{"compound": "C12H16Br2", "space_group": "P21/c", "method": "HSE06", "computed direct band gap [eV]": 3.95, "computed band gap in the presence of spin-orbit coupling [eV]": 3.59}
{"compound": "RbKAgAs", "space_group": "#40", "method": "HSE06", "computed direct band gap [eV]": 1.91, "computed band gap in the presence of spin-orbit coupling [eV]": 1.83}
{"compound": "CaHf(AsO4)2", "space_group": "#119", "method": "HSE06", "computed direct band gap [eV]": 5.70, "computed band gap in the presence of spin-orbit coupling [eV]": 5.70, "computed SOC-corrected minimum direct gap [eV]": 5.70}
{"compound": "LiLaIn2Cl6", "space_group": "#12", "method": "HSE06", "computed direct band gap [eV]": 3.89, "computed band gap in the presence of spin-orbit coupling [eV]": 3.75}
{"compound": "ScPaGe2O8", "space_group": "#119", "method": "HSE06", "computed direct band gap [eV]": 5.12, "computed band gap in the presence of spin-orbit coupling [eV]": 4.75, "computed SOC-corrected minimum direct gap [eV]": 4.83}
{"compound": "Ba2SnTe4", "space_group": "#14", "method": "HSE06", "computed direct band gap [eV]": 1.38, "computed band gap in the presence of spin-orbit coupling [eV]": 1.24, "computed SOC-corrected minimum direct gap [eV]": 1.24}
{"compound": "Mg2HfTiN4", "space_group": "#10", "method": "r²SCAN", "computed direct band gap [eV]": 0.90, "computed band gap in the presence of spin-orbit coupling [eV]": 0.88}
{"compound": "C9H7N5", "space_group": "#2", "method": "HSE06", "computed direct band gap [eV]": 4.66, "computed band gap in the presence of spin-orbit coupling [eV]": 4.65}